Simulation summary

With r2SCAN-L, we obtain for GePb2C2Sn (space group P3m1) a density of states within about 0.2 eV of the Fermi level of 0.424 states/eV per atom.
Calculations on Lu4SnC2As (space group P-6m2) with r²SCAN yield a density of states within about 0.2 eV of the Fermi level of 0.215 states/eV per atom, a shear modulus (Hill average) of 65.22 GPa, a Young's modulus (Hill average) of 159.5 GPa, an elastic constant C11 of 176.2 GPa, an elastic constant C12 of 62.96 GPa and an elastic constant C13 of 43.58 GPa.
With MS2, we obtain for MgAuZn2 (space group P4/mmm) a density of states within about 0.2 eV of the Fermi level of 0.289 states/eV per atom and a mean Fermi velocity of 11.84 10⁵ m/s.
With HSE, we obtain for VTaCO (space group P-6m2) a density of states within about 0.2 eV of the Fermi level of 0.473 states/eV per atom and a mean Fermi velocity of 3.772 10⁵ m/s.